Simulation summary

LAK on r²SCAN geometries gives a Ga atom (bonded to 4 O; 2.85 Å from the defect) at an O vacancy holding two H (charge +2; as one H on metal and a hydroxyl; the missing O was bonded to 2 Ga and 1 Zn; nearest metals Ga at 1.8 Å, Zn at 1.9 Å, Ga at 2.4 Å, In at 2.8 Å and Zn at 3.6 Å) in a-InGaZnO4 (cooling rate 270 K/ps) (remark: such values missed their lab check; a learned potential made the glass; includes a lasting rearrangement of the glass) a ⁷¹Ga quadrupole coupling constant (C_Q) of 14.7 MHz.